At the r²SCAN level, Zr2PS2 [R-3m, No. 166] shows a density of 4.24 g/cc, an energy relative to competing phases of 30 meV/atom, an E_coh per atom of 5.80 eV/atom and a DOS at E_F of 0.35 per eV per atom.
At the r²SCAN level, Ta3Pd [Pm-3n] shows a density of 15.65 g/cc, an E_coh per atom of 7.16 eV/atom and a DOS at E_F of 0.86 per eV per atom.